* RhPtGe [F4̄3m, no. 216]: DFT-PBEsol formation enthalpy -0.47 eV per atom
* BaSrPtSi [R3m, no. 160]: DFT-PBEsol formation enthalpy -0.71 eV per atom
* HfWO₄ [I4₁md, no. 109]: vdW-DF-C09 (remark: doubtful: it includes the strain energy of another functional's geometry) formation enthalpy -2.89 eV per atom
* SrAg2SeTe [P3m1]: DFT (LDA) (remark: doubtful: it includes the strain energy of another functional's geometry) formation enthalpy -0.73 eV per atom